DFT results

Li8PbCd4Sn3Te16 (space group P-4m2) by r²SCAN+rVV10 -> calculated electronic band gap 0.6 eV